Q: What does DFT (LDA) give for a neutral Mg interstitial in MgAg3Ga3 (space group R-3) (28-atom cell, from the pure elements) (remark: doubtful: it includes the strain energy of another functional's geometry)?
A: The E_f is -0.58 eV.

Q: What does SOGGA give for the (11-20) surface plane of TaWC2 (space group P-6m2) (4.4 Å film)?
A: The electron work function is 4.28 eV.

Q: What does DFT-r2SCAN give for substitutional sulfur on the oxygen site (S_O) (next to 2 Ir) in pyrochlore iridate Y2Ir2O7 (1 in 28)?
A: The unit cell dimension a is 10.24 Å, the mean dopant-site bond length (CN = 2) is 2.157 Å and the per-atom volume change ΔV/V_0 is 2.558 %.

Task: estimate the DFT-HSE06 result for substitutional rhenium on the vanadium site (Re_V) in VCo3 (space group Pm-3m) (1 in 8).
Answer: electronic density of states near the Fermi level (within about 0.4 eV) 0.467 states/eV per atom

Task: estimate the mBEEF result for the (10-10) surface plane of Hf2AlB6 (space group P6/mmm) (18.5 Å film).
Answer: electron work function 4.46 eV

Task: estimate the DFT-r2SCAN result for Nb4W2C5 (space group C2).
Answer: electronic density of states near the Fermi level (within about 0.4 eV) 0.379 states/eV per atom

Task: estimate the DFT (LDA) result for a neutral hydrogen interstitial (H_i) in YHBr2 (space group R3m) (28-atom cell) (remark: doubtful).
Answer: net spin magnetic moment per cell 0.333 μB and highest spin moment of any atom 0.039 μB

Task: estimate the DFT-PBEsol result for a neutral vacancy on the oxygen sublattice (V_O) (next to 2 Cr) in Sr3TiCr2O9 (space group P3m1) (45-atom cell).
Answer: average outward breathing displacement of the defect's nearest neighbours 0.164 Å and maximum host-atom displacement Δr_max 0.167 Å

Q: What does sX-LDA give for K3Sb2 (space group C2/c)?
A: The theoretical bandgap is 0.00 eV.

Q: What does DFT-r2SCAN give for substitutional lead on the silicon site (Pb_Si) in LaV2Si2C (space group P4/mmm) (1 in 8)?
A: The unit cell dimension a is 4.099 Å, the unit-cell parameter c is 5.685 Å, the mean dopant-site bond length (CN = 5) is 2.722 Å and the per-atom volume change ΔV/V_0 is 3.043 %.

Q: What does r²SCAN+SOC give for the (100) surface of Sc5AsTe5 (space group C2/m) (18.1 Å film)?
A: The electronic density of states near the Fermi level (within about 0.2 eV) is 0.528 states/eV per atom.

Task: estimate the HISS result for substitutional silver on the lithium site (Ag_Li) (site 1 of 3) in Li3NpO4 (space group Fmmm) (1 in 12) (remark: doubtful).
Answer: theoretical largest energy gap near the Fermi level 4.014 eV

Q: What does DFT-PBEsol give for the (100) surface plane of InSnBi (space group I4mm) (3.6 Å film)?
A: The electronic density of states near the Fermi level (within about 0.2 eV) is 0.558 states/eV per atom.

Q: What does DFT-HSE06 give for the (001) surface of W2Pt4Ni3 (space group C2/m) (15.1 Å film)?
A: The electronic density of states near the Fermi level (within about 0.2 eV) is 0.367 states/eV per atom.

Q: What does BEEF-vdW give for Y2NiAl (space group P4/mmm)?
A: The electronic density of states near the Fermi level (within about 0.4 eV) is 0.654 states/eV per atom.

Task: estimate the r²SCAN+SOC result for substitutional titanium on the niobium site (Ti_Nb) in Ta2NbW5 (space group P-4m2) (1 in 4) (remark: doubtful: it includes the strain energy of another functional's geometry).
Answer: energy of substitution 0.14 eV

Q: What does HSE03 give for a neutral Rh vacancy (next to 4 Ni and 8 Rh) in Rh4Ni (space group I4/mmm) (25-atom cell)?
A: The electronic density of states near the Fermi level (within about 0.4 eV) is 1.013 states/eV per atom.

Q: What does DFT-r2SCAN give for the (10-10) surface plane of Ta3V3Rh2 (space group R32) (6.0 Å film)?
A: The specific surface energy is 2.99 J/m².

Task: estimate the PET-OMat-S (machine-learned potential) result for PtAg4 (space group I4/m).
Answer: average volume per atom 17.2 Å^3/atom

Task: estimate the DFT-r2SCAN result for a neutral Ba vacancy in BaSbAs2 (space group C2/m) (32-atom cell, from the pure elements).
Answer: E_f 4.09 eV

Q: What does DFT-PBEsol give for substitutional silver on the platinum site (Ag_Pt) in PtPd3P (space group C2/m) (1 in 6)?
A: The electronic density of states near the Fermi level (within about 0.4 eV) is 0.442 states/eV per atom.

Q: What does DFT-r2SCAN give for neutral antisite boron on the cobalt sublattice (B_Co) (3-fold site) in CeCo12B6 (space group R-3m) (38-atom cell) (remark: doubtful)?
A: The electronic density of states near the Fermi level (within about 0.4 eV) is 0.717 states/eV per atom, the spin polarization ratio near the Fermi energy is -38.58 %, the net spin magnetic moment per cell is 15.58 μB and the highest spin moment of any atom is 1.473 μB.

Task: estimate the r²SCAN+rVV10 result for substitutional yttrium on the hafnium site (Y_Hf) in 1T-HfTe2 (1 in 9) (remark: doubtful).
Answer: electronic density of states near the Fermi level (within about 0.4 eV) 0.183 states/eV per atom

Q: What does HISS+SOC give for Rb2SbF5 (space group Cmcm)?
A: The theoretical minimum direct energy gap is 6.775 eV.